formula; case; functional; remark; mean O 1s core-level binding-energy shift over 63 sites (relative to the O mean in the defect-free film) [eV]; O 1s core-level shift (CLS) from the mean O 1s BE of the defect-free film, minimum across 63 sites [eV]; O 1s binding energy minus its mean over O atoms in the defect-free film, highest of 63 sites [eV]; ΔEB(O 1s) averaged over the 3 sites with a first coordination shell of 2 Ga and 1 Zn, measured from the mean O value in the film without defects [eV]; ΔEB(O 1s) averaged over the 4 sites with a first coordination shell of 1 Ga and 2 Zn, measured from the mean O value in the film without defects [eV]; ΔEB(O 1s) averaged over the 8 sites with a first coordination shell of 2 In and 1 Ga, measured from the mean O value in the film without defects [eV]
amorphous InGaZnO4; O atom (of those within 4 Å) whose 1s level changes most at interstitial H (charge -1); HSE06 ΔSCF on r²SCAN geometries; "not checked against measurements; a learned potential made the glass; without the cell's charged background, about 0.2 eV higher per unit of positive charge; some sites aren't minima in HSE06; some sites include a lasting rearrangement of the glass; most sites probably have a lower form"; -0.33; -1.24; 0.85; -0.33; -0.48; -0.63